DFT results

Ag self-diffusion in the plane of the Σ9 (221)[1-10] symmetric tilt GB of fcc Ag | r2SCAN (remark: this method missed its lab check) | formation energy of the Ag vacancy 0.53 eV | formation energy of the Ag self-interstitial 0.81 eV